Calculated properties

Q: What does r²SCAN + T-matrix and Boltzmann transport give for the point defect Sb_{Ga} in zinc-blende GaAs (space group F-43m) (charge state +2, free-carrier scattering neglected) (remark: this method missed its lab check on dopants that give free carriers; the defect's scattering is probably a little low; the change in the bonds probably reaches beyond the atoms calculated)?
A: The phonon thermal conductivity at room temperature and a defect density of 1 × 10¹⁷ cm⁻³ is 42.6 W/(m K), the phononic thermal conductivity at room temperature with 1 × 10¹⁸ defects per cubic centimeter is 42.4 W/(m K), the phonon thermal conductivity at room temperature and a defect density of 1 × 10¹⁹ cm⁻³ is 41.1 W/(m K), the kph (300 K, defect conc. 1e20 cm⁻³) is 32.8 W/(m K) and the kL (300 K, defect conc. 1e21 cm⁻³) is 16.2 W/(m K).

Q: What does DD-PBE0 on HSE06 geometries give for the point defect Zn_{Si} in 4H-SiC (4H polytype, charge +1, spin 3/2, on the hexagonal site of Si, about C3v symmetry, nucleus: Zn with 4 C at 2.06 to 2.08 Å, part of the defect, 2.06 Å from the atom with the most spin) (remark: the isotropic part lacks core polarization)?
A: The isotropic part of the zinc-67 hyperfine coupling is -37.7 MHz and the ⁶⁷Zn anisotropic hyperfine constant b (A∥ = a + 2b) is -0.09 MHz.